Simulation summary

| formula | system | functional | remark | ionization potential [eV] |
|---|---|---|---|---|
| TiS₂I₂ | Cl_S defect (site 1 of 2) in a sheet, sublattice concentration 1/12 | DFT-PBEsol | doubtful | 5.53 |